First-principles data

With PBEsol, we obtain for cubic CoGaSn (space group F-43m) a compression modulus of 121 GPa.
Calculations on TeO2 (space group P212121) with PBEsol yield a compression modulus of 25 GPa. Measurements on TeO2 (tetragonal, P41212) find a bulk modulus of 44.45 GPa (293 K, isothermal, Hill average from single-crystal constants, ultrasonic pulse).
Calculations on rhombohedral ordered Mg1.5Zn0.5SiO4 (space group R-3m) with PBEsol yield a compression modulus of 187 GPa.
With MACE-MPA-0 (machine-learned potential), we obtain for tetragonal CaMgAu2Al (space group I-4m2) a compression modulus of 60 GPa.